Computed values

Task: estimate the r2SCAN+rVV10 result for adsorbed SiH4 on a bare β-Ga2O3 (010) surface (associative (non-dissociative) adsorption at 0.73 nm⁻²) (remark: partly dissociated, with a bond stretched by over 18%; the surface is metastable, as it has a lower form; at best metastable, as a reacted form is lower in r2SCAN+rVV10).
Answer: shortest bond from adsorbate Si to surface O 1.82 Å, shortest bond from adsorbate H to surface Ga 1.69 Å and largest change in Si-H bond length on adsorption 0.291 Å

Q: What does r2SCAN+rVV10 give for SiCl2 adsorbed on hydroxylated anatase TiO2(001), with 4.7 terminal OH per nm² (coverage 0.78 per nm², intact) (remark: the gap nearly closes, so it's sensitive to the cell and method; the real surface's reconstruction is left out; a bond of the surface opens)?
A: The shortest bond from adsorbate Si to surface O is 1.63 Å and the largest change in Si-Cl bond length on adsorption is -0.049 Å.